First-principles data

## ZnPdCuSn (I-4m2)
r2SCAN results
in-plane ρ_0 × λ (⊥ c): 11.99 10⁻¹⁶ Ω m²
ρ_0λ along c: 22.44 10⁻¹⁶ Ω m²

## Ir3In (Pm-3m), on the lattice of Pt3In
r2SCAN results
remark: doubtful
average v_F: 3.175 10⁵ m/s

## BeHg4Se5 (I-4), biaxial ε_∥ = -1%, (001) plane
PBE0 results
calculated E_g: 1.15 eV

## WMo2Se2Te4 (P3m1), +2% biaxial strain in the (0001) plane, other dimensions held
HSE06 results
calculated E_g: 0.64 eV

## Al3BP3Sb (P3m1), under 2 GPa
HSE06 results
cell volume per atom: 19.7 Å^3/atom

## WCoPt (Imm2)
PET-OMat-S (machine-learned potential) results
cell volume per atom: 14.0 Å^3/atom

## Na2LiTaS4 (P-42m)
PET-OMat-S+D3(BJ) (machine-learned potential) results
remark: without LO-TO splitting
highest phonon wavenumber at q = 0 (without LO–TO splitting): 468 cm^-1

## CoMoCu (P4/nmm)
r2SCAN results
cell volume per atom: 12.6 Å^3/atom

## SrAg2PbCl6 (R-3), under 4.5 GPa
PBEsol results
total (electronic + ionic) dielectric constant: 9.9

## LaSc3S4 (Pm-3m), biaxial ε_∥ = +0.75%, (001) plane
HSE12 results
cell volume per atom: 20.1 Å^3/atom

## ZnLaPt2Al2 (P-3m1)
PBEsol results
bulk modulus: 113 GPa

## Y2Ir2Zn (Immm)
PET-MAD-S 1.6 (machine-learned potential) results
Hill shear modulus: 40.64 GPa
modulus of elasticity (Hill average): 109.3 GPa
ν_VRH: 0.344
polycrystalline P-wave velocity: 4.048 km/s
speed of sound (shear waves, polycrystal): 1.972 km/s
Debye temperature derived from elastic moduli: 243.2 K

## SrPAs (Cmcm)
PET-OMat-S (machine-learned potential) results
E_f: -0.56 eV atom⁻¹

## SrSi2 (P63/mmc)
PET-OMat-S (machine-learned potential) results
bulk modulus: 52 GPa
experiment: SrSi2 (SrSi2 type, P4332): bulk modulus 50.3 GPa

## Sr2H3F (Pn-3m)
PBEsol results
E_f: -1.41 eV atom⁻¹

## Ti2Ru3RhAl2 (I-4m2)
PBEsol results
room-temperature resistivity: 17.3 micro-ohm cm